Relaxed structures from a DFT study of SiCl4 adsorbed on Si-terminated TaSi2(10-12) precovered with 6.5 Br per nm²

They can include metastable forms and reference structures, such as a clean host or a free molecule. Learned potentials proposed many of the starting structures, and made any amorphous part.

A slab (Br10Si60Ta27), relaxed in rev-vdW-DF2 with the first 45 atoms held:
97
Lattice="14.3049 0 0 -4.6427 10.6756 0 0 0 25" pbc="T T F"
Si 10.787 1.638 6
Si 6.519 2.264 6.038
Si -0.298 5.197 6
Si 9.74 5.822 6.038
Si 2.923 8.755 6
Si -1.344 9.381 6.038
Si 13.721 0.529 6.488
Si 2.636 4.087 6.488
Si 5.857 7.646 6.488
Ta 8.317 0.564 6.88
Si 4.068 1.101 6.86
Ta 11.538 4.123 6.88
Si 7.289 4.66 6.86
Ta 0.454 7.681 6.88
Si 10.509 8.218 6.86
Ta 0.257 3.004 7.31
Ta 3.478 6.563 7.31
Ta 6.698 10.121 7.31
Ta 1.67 0.107 7.74
Ta 4.891 3.665 7.74
Ta 8.112 7.224 7.74
Si 9.069 3.049 7.759
Si -2.015 6.607 7.759
Si 1.205 10.166 7.759
Si 12.182 1.921 8.132
Si 1.098 5.48 8.132
Si 4.319 9.038 8.132
Si 6.761 2.045 8.581
Si 2.493 2.671 8.62
Si 9.981 5.604 8.581
Si 5.714 6.229 8.62
Si -1.103 9.162 8.581
Si 8.935 9.788 8.62
Si 9.695 0.936 9.069
Si -1.389 4.494 9.069
Si 1.831 8.053 9.069
Si 0.042 1.508 9.442
Si 3.263 5.067 9.442
Si 6.483 8.625 9.442
Ta 4.291 0.971 9.461
Ta 7.512 4.53 9.461
Ta 10.733 8.088 9.461
Ta 10.536 3.411 9.891
Ta -0.548 6.97 9.891
Ta 2.672 10.528 9.891
Ta 11.957 0.52 10.282
Si 5.061 3.45 10.318
Ta 0.866 4.079 10.271
Si 8.28 7.018 10.324
Ta 4.085 7.64 10.271
Si -2.813 10.561 10.316
Si 8.184 2.321 10.692
Si 11.404 5.875 10.691
Si 0.31 9.433 10.692
Si 12.781 3.07 11.13
Si 1.687 6.643 11.135
Si 4.92 10.197 11.131
Si 2.653 2.443 11.226
Si 5.869 5.99 11.236
Si 9.09 9.575 11.327
Si 5.68 1.346 11.752
Si 8.875 4.918 11.783
Si -2.194 8.462 11.758
Ta 0.268 1.409 11.981
Ta 3.459 4.978 11.976
Ta 6.681 8.507 11.987
Si 10.415 1.862 12.163
Si -0.68 5.427 12.185
Si 2.549 8.982 12.168
Ta 3.313 0.248 12.39
Ta 6.53 3.789 12.428
Ta 9.757 7.336 12.43
Ta 7.953 0.818 12.8
Ta 11.174 4.371 12.796
Ta 0.081 7.942 12.814
Si 12.213 0.354 12.927
Si 1.119 3.913 12.885
Si 4.322 7.465 12.898
Si 4.168 2.792 13.094
Si 7.353 6.356 13.211
Si -3.67 9.893 13.288
Si 8.848 3.112 13.495
Si -2.265 6.692 13.516
Si 0.983 10.238 13.494
Si -1.163 2.896 13.724
Si 2.009 6.402 13.728
Si 5.219 9.932 13.729
Br 3.282 1.592 14.893
Br 6.203 4.946 14.906
Br 8.871 7.194 14.999
Br 6.808 0.472 15.308
Br 10.079 3.904 15.308
Br -1.059 7.579 15.312
Br -3.897 10.06 15.56
Br 2.396 5.893 15.928
Br 5.59 9.455 15.938
Br -0.769 2.721 15.968

A slab (Br10Si60Ta27), relaxed in rev-vdW-DF2 with the first 45 atoms held:
97
Lattice="14.3049 0 0 -4.6427 10.6756 0 0 0 25" pbc="T T F"
Si 10.787 1.638 6
Si 6.519 2.264 6.038
Si -0.298 5.197 6
Si 9.74 5.822 6.038
Si 2.923 8.755 6
Si -1.344 9.381 6.038
Si 13.721 0.529 6.488
Si 2.636 4.087 6.488
Si 5.857 7.646 6.488
Ta 8.317 0.564 6.88
Si 4.068 1.101 6.86
Ta 11.538 4.123 6.88
Si 7.289 4.66 6.86
Ta 0.454 7.681 6.88
Si 10.509 8.218 6.86
Ta 0.257 3.004 7.31
Ta 3.478 6.563 7.31
Ta 6.698 10.121 7.31
Ta 1.67 0.107 7.74
Ta 4.891 3.665 7.74
Ta 8.112 7.224 7.74
Si 9.069 3.049 7.759
Si -2.015 6.607 7.759
Si 1.205 10.166 7.759
Si 12.182 1.921 8.132
Si 1.098 5.48 8.132
Si 4.319 9.038 8.132
Si 6.761 2.045 8.581
Si 2.493 2.671 8.62
Si 9.981 5.604 8.581
Si 5.714 6.229 8.62
Si -1.103 9.162 8.581
Si 8.935 9.788 8.62
Si 9.695 0.936 9.069
Si -1.389 4.494 9.069
Si 1.831 8.053 9.069
Si 0.042 1.508 9.442
Si 3.263 5.067 9.442
Si 6.483 8.625 9.442
Ta 4.291 0.971 9.461
Ta 7.512 4.53 9.461
Ta 10.733 8.088 9.461
Ta 10.536 3.411 9.891
Ta -0.548 6.97 9.891
Ta 2.672 10.528 9.891
Ta 11.953 0.532 10.282
Si 5.064 3.433 10.319
Ta 0.869 4.086 10.284
Si 8.282 7.018 10.315
Ta 4.092 7.648 10.279
Si -2.793 10.576 10.325
Si 8.188 2.301 10.684
Si 11.412 5.872 10.714
Si 0.331 9.457 10.69
Si 1.7 6.655 11.13
Si 4.918 10.218 11.14
Si 12.774 3.106 11.165
Si 9.119 9.586 11.247
Si 2.678 2.442 11.256
Si 5.878 6.009 11.25
Si 8.944 4.957 11.717
Si -2.16 8.493 11.716
Si 5.702 1.34 11.785
Ta 0.268 1.435 11.975
Ta 3.477 4.989 11.984
Ta 6.706 8.55 11.975
Si 10.434 1.87 12.204
Si -0.648 5.434 12.223
Si 2.538 9.009 12.184
Ta 3.381 0.234 12.417
Ta 6.606 3.803 12.358
Ta 9.786 7.394 12.393
Ta 7.99 0.886 12.837
Ta 0.104 7.995 12.785
Si 12.201 0.308 12.908
Si 1.125 3.879 12.906
Ta 11.186 4.435 12.949
Si 4.31 7.432 12.899
Si 4.241 2.828 13.112
Si 7.443 6.372 13.095
Si -3.646 9.946 13.133
Si 8.931 3.185 13.536
Si -2.206 6.771 13.475
Si 13.02 2.667 13.73
Si 1.924 6.32 13.71
Si 5.061 9.729 13.711
Si 1.143 10.23 13.741
Br 3.405 1.551 14.899
Br 6.719 5.065 14.905
Br 9.71 8.681 14.901
Br -1.074 7.657 15.285
Br 8.448 1.867 15.441
Br 10.911 4.679 15.565
Br -0.734 2.147 15.888
Br 2.325 5.837 15.91
Br 5.56 9.285 15.898
Br 1.431 9.987 16.012

A slab (Br10Si60Ta27), relaxed in rev-vdW-DF2 with the first 45 atoms held:
97
Lattice="14.3049 0 0 -4.6427 10.6756 0 0 0 25" pbc="T T F"
Si 10.787 1.638 6
Si 6.519 2.264 6.038
Si -0.298 5.197 6
Si 9.74 5.822 6.038
Si 2.923 8.755 6
Si -1.344 9.381 6.038
Si 13.721 0.529 6.488
Si 2.636 4.087 6.488
Si 5.857 7.646 6.488
Ta 8.317 0.564 6.88
Si 4.068 1.101 6.86
Ta 11.538 4.123 6.88
Si 7.289 4.66 6.86
Ta 0.454 7.681 6.88
Si 10.509 8.218 6.86
Ta 0.257 3.004 7.31
Ta 3.478 6.563 7.31
Ta 6.698 10.121 7.31
Ta 1.67 0.107 7.74
Ta 4.891 3.665 7.74
Ta 8.112 7.224 7.74
Si 9.069 3.049 7.759
Si -2.015 6.607 7.759
Si 1.205 10.166 7.759
Si 12.182 1.921 8.132
Si 1.098 5.48 8.132
Si 4.319 9.038 8.132
Si 6.761 2.045 8.581
Si 2.493 2.671 8.62
Si 9.981 5.604 8.581
Si 5.714 6.229 8.62
Si -1.103 9.162 8.581
Si 8.935 9.788 8.62
Si 9.695 0.936 9.069
Si -1.389 4.494 9.069
Si 1.831 8.053 9.069
Si 0.042 1.508 9.442
Si 3.263 5.067 9.442
Si 6.483 8.625 9.442
Ta 4.291 0.971 9.461
Ta 7.512 4.53 9.461
Ta 10.733 8.088 9.461
Ta 10.536 3.411 9.891
Ta -0.548 6.97 9.891
Ta 2.672 10.528 9.891
Ta 11.955 0.518 10.28
Si 5.072 3.454 10.329
Ta 0.866 4.081 10.272
Si 8.281 7.011 10.314
Ta 4.082 7.644 10.274
Si -2.816 10.556 10.316
Si 8.181 2.318 10.694
Si 11.404 5.875 10.693
Si 0.311 9.434 10.694
Si 12.781 3.07 11.131
Si 1.686 6.647 11.137
Si 4.917 10.195 11.13
Si 2.644 2.433 11.22
Si 5.841 5.976 11.212
Si 9.089 9.574 11.32
Si 5.67 1.348 11.771
Si 8.897 4.892 11.761
Si -2.197 8.458 11.751
Ta 0.263 1.403 11.981
Ta 3.45 4.975 11.979
Ta 6.685 8.509 11.981
Si 10.412 1.862 12.159
Si -0.685 5.43 12.192
Si 2.553 8.977 12.179
Ta 3.304 0.239 12.393
Ta 9.75 7.33 12.413
Ta 6.527 3.798 12.493
Ta 7.95 0.821 12.799
Ta 11.179 4.367 12.801
Ta 0.075 7.942 12.814
Si 12.215 0.354 12.923
Si 1.118 3.915 12.884
Si 4.336 7.45 12.908
Si 4.133 2.792 13.1
Si 7.38 6.321 13.124
Si -3.689 9.871 13.287
Si 8.854 3.11 13.511
Si -2.28 6.696 13.523
Si 0.98 10.235 13.496
Si -1.146 2.905 13.726
Si 2 6.399 13.731
Si 5.235 9.957 13.723
Br 3.258 1.58 14.893
Br 8.691 7.05 14.975
Br 6.092 4.407 15.063
Br 6.805 0.487 15.298
Br 10.107 3.868 15.318
Br -1.061 7.581 15.312
Br -3.966 9.973 15.559
Br 2.386 5.916 15.931
Br 5.609 9.488 15.931
Br -0.736 2.711 15.966

A slab (Br10Si60Ta27), relaxed in rev-vdW-DF2 with the first 45 atoms held:
97
Lattice="14.3049 0 0 -4.6427 10.6756 0 0 0 25" pbc="T T F"
Si 10.787 1.638 6
Si 6.519 2.264 6.038
Si -0.298 5.197 6
Si 9.74 5.822 6.038
Si 2.923 8.755 6
Si -1.344 9.381 6.038
Si 13.721 0.529 6.488
Si 2.636 4.087 6.488
Si 5.857 7.646 6.488
Ta 8.317 0.564 6.88
Si 4.068 1.101 6.86
Ta 11.538 4.123 6.88
Si 7.289 4.66 6.86
Ta 0.454 7.681 6.88
Si 10.509 8.218 6.86
Ta 0.257 3.004 7.31
Ta 3.478 6.563 7.31
Ta 6.698 10.121 7.31
Ta 1.67 0.107 7.74
Ta 4.891 3.665 7.74
Ta 8.112 7.224 7.74
Si 9.069 3.049 7.759
Si -2.015 6.607 7.759
Si 1.205 10.166 7.759
Si 12.182 1.921 8.132
Si 1.098 5.48 8.132
Si 4.319 9.038 8.132
Si 6.761 2.045 8.581
Si 2.493 2.671 8.62
Si 9.981 5.604 8.581
Si 5.714 6.229 8.62
Si -1.103 9.162 8.581
Si 8.935 9.788 8.62
Si 9.695 0.936 9.069
Si -1.389 4.494 9.069
Si 1.831 8.053 9.069
Si 0.042 1.508 9.442
Si 3.263 5.067 9.442
Si 6.483 8.625 9.442
Ta 4.291 0.971 9.461
Ta 7.512 4.53 9.461
Ta 10.733 8.088 9.461
Ta 10.536 3.411 9.891
Ta -0.548 6.97 9.891
Ta 2.672 10.528 9.891
Ta 4.082 7.628 10.25
Ta 11.954 0.535 10.333
Si 5.06 3.445 10.322
Ta 0.877 4.092 10.263
Si 8.275 7.004 10.328
Si -2.823 10.563 10.324
Si 8.19 2.325 10.706
Si 11.401 5.882 10.69
Si 0.314 9.442 10.697
Si 12.782 3.087 11.14
Si 1.695 6.645 11.123
Si 4.917 10.215 11.143
Si 2.652 2.434 11.23
Si 5.894 6.007 11.231
Si 9.115 9.547 11.218
Si 5.681 1.351 11.755
Si 8.894 4.914 11.766
Si -2.184 8.474 11.758
Ta 0.238 1.423 11.994
Ta 3.467 4.978 11.973
Ta 6.675 8.555 11.98
Si 10.421 1.881 12.152
Si -0.662 5.419 12.164
Si 2.565 8.981 12.171
Ta 3.31 0.245 12.419
Ta 6.537 3.808 12.422
Ta 9.774 7.35 12.423
Ta 7.944 0.819 12.814
Ta 11.184 4.4 12.81
Si 4.318 7.388 12.848
Ta 0.099 7.943 12.811
Si 1.164 3.949 12.863
Si 12.301 0.23 13.055
Si 4.173 2.805 13.119
Si 7.393 6.388 13.133
Si -3.722 9.926 13.138
Si 8.866 3.111 13.492
Si -2.211 6.693 13.495
Si 0.979 10.247 13.496
Si 2.003 6.387 13.729
Si 4.975 9.667 13.726
Si -1.012 3.09 13.776
Br 3.222 1.577 14.908
Br 6.474 5.107 14.91
Br 9.757 8.604 14.948
Br 6.758 0.532 15.313
Br 11.812 0.754 15.289
Br 10.04 4.054 15.3
Br -1.022 7.572 15.323
Br 2.464 5.911 15.913
Br 4.944 8.78 15.866
Br -0.267 3.325 15.954

A slab (Br10Cl4Si61Ta27), relaxed in rev-vdW-DF2 with the first 45 atoms held:
102
Lattice="14.3049 0 0 -4.6427 10.6756 0 0 0 27.5" pbc="T T F"
Si 10.787 1.638 6
Si 6.519 2.264 6.038
Si -0.298 5.197 6
Si 9.74 5.822 6.038
Si 2.923 8.755 6
Si -1.344 9.381 6.038
Si 13.721 0.529 6.488
Si 2.636 4.087 6.488
Si 5.857 7.646 6.488
Ta 8.317 0.564 6.88
Si 4.068 1.101 6.86
Ta 11.538 4.123 6.88
Si 7.289 4.66 6.86
Ta 0.454 7.681 6.88
Si 10.509 8.218 6.86
Ta 0.257 3.004 7.31
Ta 3.478 6.563 7.31
Ta 6.698 10.121 7.31
Ta 1.67 0.107 7.74
Ta 4.891 3.665 7.74
Ta 8.112 7.224 7.74
Si 9.069 3.049 7.759
Si -2.015 6.607 7.759
Si 1.205 10.166 7.759
Si 12.182 1.921 8.132
Si 1.098 5.48 8.132
Si 4.319 9.038 8.132
Si 6.761 2.045 8.581
Si 2.493 2.671 8.62
Si 9.981 5.604 8.581
Si 5.714 6.229 8.62
Si -1.103 9.162 8.581
Si 8.935 9.788 8.62
Si 9.695 0.936 9.069
Si -1.389 4.494 9.069
Si 1.831 8.053 9.069
Si 0.042 1.508 9.442
Si 3.263 5.067 9.442
Si 6.483 8.625 9.442
Ta 4.291 0.971 9.461
Ta 7.512 4.53 9.461
Ta 10.733 8.088 9.461
Ta 10.536 3.411 9.891
Ta -0.548 6.97 9.891
Ta 2.672 10.528 9.891
Ta 11.957 0.52 10.282
Si 5.061 3.45 10.317
Ta 0.866 4.08 10.272
Si 8.28 7.018 10.325
Ta 4.085 7.64 10.272
Si -2.813 10.561 10.316
Si 8.184 2.322 10.692
Si 11.404 5.876 10.691
Si 0.311 9.433 10.692
Si 12.78 3.071 11.13
Si 1.687 6.644 11.136
Si 4.92 10.197 11.131
Si 2.654 2.443 11.225
Si 5.87 5.991 11.236
Si 9.091 9.576 11.328
Si 5.68 1.345 11.752
Si 8.874 4.92 11.783
Si -2.194 8.463 11.759
Ta 0.267 1.41 11.981
Ta 3.46 4.979 11.975
Ta 6.681 8.508 11.987
Si 10.415 1.862 12.164
Si -0.679 5.427 12.186
Si 2.547 8.983 12.167
Ta 3.313 0.248 12.388
Ta 6.53 3.789 12.427
Ta 9.757 7.337 12.432
Ta 7.953 0.818 12.799
Ta 11.172 4.372 12.796
Ta 0.081 7.942 12.816
Si 12.212 0.352 12.927
Si 1.121 3.912 12.886
Si 4.319 7.465 12.899
Si 4.17 2.795 13.092
Si 7.352 6.358 13.213
Si -3.669 9.894 13.29
Si 8.846 3.111 13.494
Si -2.264 6.691 13.517
Si 0.982 10.238 13.495
Si -1.169 2.891 13.722
Si 2.002 6.389 13.731
Si 5.215 9.928 13.73
Br 3.273 1.59 14.875
Br 6.205 4.957 14.903
Br 8.875 7.203 15.002
Br 6.81 0.473 15.303
Br 10.073 3.908 15.309
Br -1.059 7.578 15.315
Br -3.881 10.064 15.566
Br 2.391 5.864 15.931
Br 5.585 9.453 15.939
Br -0.788 2.711 15.971
Cl 5.396 2.858 17.983
Cl -0.41 10.414 18.079
Cl 2.141 2.309 18.347
Si 3.998 1.628 18.816
Cl 4.239 1.597 20.835

A slab (Br10Cl4Si61Ta27), relaxed in rev-vdW-DF2 with the first 45 atoms held:
102
Lattice="14.3049 0 0 -4.6427 10.6756 0 0 0 27.5" pbc="T T F"
Si 10.787 1.638 6
Si 6.519 2.264 6.038
Si -0.298 5.197 6
Si 9.74 5.822 6.038
Si 2.923 8.755 6
Si -1.344 9.381 6.038
Si 13.721 0.529 6.488
Si 2.636 4.087 6.488
Si 5.857 7.646 6.488
Ta 8.317 0.564 6.88
Si 4.068 1.101 6.86
Ta 11.538 4.123 6.88
Si 7.289 4.66 6.86
Ta 0.454 7.681 6.88
Si 10.509 8.218 6.86
Ta 0.257 3.004 7.31
Ta 3.478 6.563 7.31
Ta 6.698 10.121 7.31
Ta 1.67 0.107 7.74
Ta 4.891 3.665 7.74
Ta 8.112 7.224 7.74
Si 9.069 3.049 7.759
Si -2.015 6.607 7.759
Si 1.205 10.166 7.759
Si 12.182 1.921 8.132
Si 1.098 5.48 8.132
Si 4.319 9.038 8.132
Si 6.761 2.045 8.581
Si 2.493 2.671 8.62
Si 9.981 5.604 8.581
Si 5.714 6.229 8.62
Si -1.103 9.162 8.581
Si 8.935 9.788 8.62
Si 9.695 0.936 9.069
Si -1.389 4.494 9.069
Si 1.831 8.053 9.069
Si 0.042 1.508 9.442
Si 3.263 5.067 9.442
Si 6.483 8.625 9.442
Ta 4.291 0.971 9.461
Ta 7.512 4.53 9.461
Ta 10.733 8.088 9.461
Ta 10.536 3.411 9.891
Ta -0.548 6.97 9.891
Ta 2.672 10.528 9.891
Ta 11.957 0.521 10.283
Si 5.061 3.451 10.318
Ta 0.866 4.08 10.272
Si 8.279 7.017 10.323
Ta 4.085 7.64 10.272
Si -2.813 10.561 10.316
Si 8.184 2.321 10.692
Si 11.405 5.875 10.691
Si 0.31 9.434 10.692
Si 12.78 3.071 11.131
Si 1.687 6.643 11.135
Si 4.92 10.197 11.132
Si 2.653 2.442 11.226
Si 5.868 5.989 11.233
Si 9.09 9.576 11.327
Si 5.681 1.345 11.752
Si 8.876 4.918 11.782
Si -2.194 8.462 11.758
Ta 0.267 1.41 11.982
Ta 3.46 4.978 11.976
Ta 6.681 8.507 11.987
Si 10.415 1.863 12.163
Si -0.68 5.429 12.187
Si 2.549 8.982 12.168
Ta 3.313 0.247 12.389
Ta 6.53 3.789 12.428
Ta 9.758 7.337 12.426
Ta 7.954 0.818 12.801
Ta 11.173 4.373 12.797
Ta 0.081 7.943 12.813
Si 12.212 0.355 12.927
Si 1.12 3.914 12.887
Si 4.322 7.465 12.899
Si 4.167 2.791 13.094
Si 7.35 6.353 13.207
Si -3.669 9.893 13.287
Si 8.846 3.112 13.496
Si -2.265 6.693 13.519
Si 0.984 10.239 13.494
Si -1.165 2.896 13.727
Si 2.007 6.398 13.729
Si 5.221 9.932 13.731
Br 3.284 1.591 14.894
Br 6.192 4.942 14.903
Br 8.857 7.199 14.988
Br 6.809 0.473 15.31
Br 10.071 3.913 15.306
Br -1.052 7.587 15.308
Br -3.89 10.046 15.562
Br 2.393 5.897 15.932
Br 5.602 9.447 15.939
Br -0.775 2.717 15.975
Cl 11.104 6.291 18.11
Cl 7.956 5.24 18.311
Cl 8.636 8.483 18.573
Si 9.298 6.609 19.004
Cl 9.502 6.399 21.017

A slab (Br10Cl4Si61Ta27), relaxed in rev-vdW-DF2 with the first 45 atoms held:
102
Lattice="14.3049 0 0 -4.6427 10.6756 0 0 0 27.5" pbc="T T F"
Si 10.787 1.638 6
Si 6.519 2.264 6.038
Si -0.298 5.197 6
Si 9.74 5.822 6.038
Si 2.923 8.755 6
Si -1.344 9.381 6.038
Si 13.721 0.529 6.488
Si 2.636 4.087 6.488
Si 5.857 7.646 6.488
Ta 8.317 0.564 6.88
Si 4.068 1.101 6.86
Ta 11.538 4.123 6.88
Si 7.289 4.66 6.86
Ta 0.454 7.681 6.88
Si 10.509 8.218 6.86
Ta 0.257 3.004 7.31
Ta 3.478 6.563 7.31
Ta 6.698 10.121 7.31
Ta 1.67 0.107 7.74
Ta 4.891 3.665 7.74
Ta 8.112 7.224 7.74
Si 9.069 3.049 7.759
Si -2.015 6.607 7.759
Si 1.205 10.166 7.759
Si 12.182 1.921 8.132
Si 1.098 5.48 8.132
Si 4.319 9.038 8.132
Si 6.761 2.045 8.581
Si 2.493 2.671 8.62
Si 9.981 5.604 8.581
Si 5.714 6.229 8.62
Si -1.103 9.162 8.581
Si 8.935 9.788 8.62
Si 9.695 0.936 9.069
Si -1.389 4.494 9.069
Si 1.831 8.053 9.069
Si 0.042 1.508 9.442
Si 3.263 5.067 9.442
Si 6.483 8.625 9.442
Ta 4.291 0.971 9.461
Ta 7.512 4.53 9.461
Ta 10.733 8.088 9.461
Ta 10.536 3.411 9.891
Ta -0.548 6.97 9.891
Ta 2.672 10.528 9.891
Ta 11.957 0.52 10.283
Si 5.061 3.451 10.317
Ta 0.866 4.079 10.271
Si 8.28 7.018 10.325
Ta 4.085 7.64 10.272
Si -2.813 10.561 10.317
Si 8.184 2.322 10.69
Si 11.404 5.875 10.691
Si 0.31 9.433 10.694
Si 12.78 3.071 11.131
Si 1.686 6.644 11.136
Si 4.921 10.197 11.13
Si 2.654 2.442 11.225
Si 5.869 5.991 11.236
Si 9.089 9.576 11.329
Si 5.678 1.346 11.751
Si 8.875 4.919 11.782
Si -2.192 8.461 11.758
Ta 0.267 1.41 11.981
Ta 3.46 4.978 11.974
Ta 6.68 8.507 11.989
Si 10.415 1.861 12.162
Si -0.679 5.428 12.187
Si 2.548 8.984 12.168
Ta 3.312 0.248 12.392
Ta 6.53 3.789 12.428
Ta 9.758 7.336 12.43
Ta 7.952 0.821 12.795
Ta 11.174 4.372 12.796
Ta 0.082 7.942 12.819
Si 12.212 0.354 12.929
Si 1.122 3.912 12.883
Si 4.319 7.462 12.899
Si 4.166 2.793 13.094
Si 7.353 6.355 13.213
Si -3.671 9.893 13.286
Si 8.849 3.112 13.493
Si -2.264 6.691 13.52
Si 0.982 10.241 13.495
Si -1.162 2.898 13.726
Si 2 6.385 13.729
Si 5.207 9.925 13.729
Br 3.283 1.597 14.893
Br 6.203 4.938 14.908
Br 8.871 7.188 15
Br 6.808 0.504 15.292
Br 10.077 3.899 15.309
Br -1.066 7.585 15.315
Br -3.928 10.07 15.555
Br 2.395 5.822 15.919
Br 5.556 9.444 15.942
Br -0.761 2.737 15.971
Cl 1.66 8.73 18.122
Cl -1.236 10.344 18.113
Cl 6.195 1.289 18.918
Si 0.571 10.181 19.044
Cl 0.291 9.698 20.999

A slab (Br10Cl4Si61Ta27), relaxed in rev-vdW-DF2 with the first 45 atoms held:
102
Lattice="14.3049 0 0 -4.6427 10.6756 0 0 0 27.5" pbc="T T F"
Si 10.787 1.638 6
Si 6.519 2.264 6.038
Si -0.298 5.197 6
Si 9.74 5.822 6.038
Si 2.923 8.755 6
Si -1.344 9.381 6.038
Si 13.721 0.529 6.488
Si 2.636 4.087 6.488
Si 5.857 7.646 6.488
Ta 8.317 0.564 6.88
Si 4.068 1.101 6.86
Ta 11.538 4.123 6.88
Si 7.289 4.66 6.86
Ta 0.454 7.681 6.88
Si 10.509 8.218 6.86
Ta 0.257 3.004 7.31
Ta 3.478 6.563 7.31
Ta 6.698 10.121 7.31
Ta 1.67 0.107 7.74
Ta 4.891 3.665 7.74
Ta 8.112 7.224 7.74
Si 9.069 3.049 7.759
Si -2.015 6.607 7.759
Si 1.205 10.166 7.759
Si 12.182 1.921 8.132
Si 1.098 5.48 8.132
Si 4.319 9.038 8.132
Si 6.761 2.045 8.581
Si 2.493 2.671 8.62
Si 9.981 5.604 8.581
Si 5.714 6.229 8.62
Si -1.103 9.162 8.581
Si 8.935 9.788 8.62
Si 9.695 0.936 9.069
Si -1.389 4.494 9.069
Si 1.831 8.053 9.069
Si 0.042 1.508 9.442
Si 3.263 5.067 9.442
Si 6.483 8.625 9.442
Ta 4.291 0.971 9.461
Ta 7.512 4.53 9.461
Ta 10.733 8.088 9.461
Ta 10.536 3.411 9.891
Ta -0.548 6.97 9.891
Ta 2.672 10.528 9.891
Ta 11.957 0.52 10.283
Si 5.061 3.451 10.317
Ta 0.867 4.08 10.271
Si 8.28 7.018 10.324
Ta 4.085 7.64 10.272
Si -2.813 10.562 10.317
Si 8.184 2.321 10.692
Si 11.404 5.875 10.69
Si 0.31 9.433 10.692
Si 12.781 3.071 11.13
Si 1.687 6.644 11.136
Si 4.92 10.197 11.131
Si 2.654 2.443 11.225
Si 5.87 5.991 11.236
Si 9.09 9.576 11.328
Si 5.679 1.345 11.752
Si 8.876 4.919 11.782
Si -2.195 8.463 11.759
Ta 0.268 1.409 11.981
Ta 3.46 4.979 11.975
Ta 6.68 8.507 11.988
Si 10.415 1.861 12.163
Si -0.68 5.428 12.184
Si 2.547 8.983 12.168
Ta 3.313 0.248 12.39
Ta 6.531 3.789 12.427
Ta 9.756 7.336 12.43
Ta 7.953 0.82 12.799
Ta 11.174 4.371 12.795
Ta 0.081 7.942 12.815
Si 12.213 0.354 12.928
Si 1.122 3.914 12.886
Si 4.319 7.464 12.899
Si 4.168 2.794 13.093
Si 7.353 6.356 13.212
Si -3.669 9.894 13.29
Si 8.849 3.112 13.494
Si -2.266 6.689 13.514
Si 0.982 10.239 13.497
Si -1.161 2.897 13.726
Si 2.004 6.395 13.729
Si 5.212 9.928 13.729
Br 3.287 1.594 14.89
Br 6.205 4.946 14.907
Br 8.875 7.197 15.002
Br 6.808 0.488 15.304
Br 10.078 3.905 15.309
Br -1.063 7.569 15.304
Br -3.879 10.055 15.564
Br 2.392 5.889 15.934
Br 5.575 9.447 15.94
Br -0.758 2.722 15.971
Cl 0.854 8.947 18.088
Cl 3.291 0.734 18.475
Cl -2.318 8.247 18.81
Si -0.792 9.56 19.121
Cl -0.356 9.639 21.106
